First-principles data

Crystal, Case, Method, Remark, Quadrupole coupling C_Q of ⁶⁷Zn [MHz]
amorphous InGaZnO4 (cooled at 270 K/ps), "Zn atom (bonded to 5 O at 1.98 to 2.43 Å), defect-free, quenched sample 8", r²SCAN with semicore states, such values missed their lab check; a learned potential made the glass, 23.4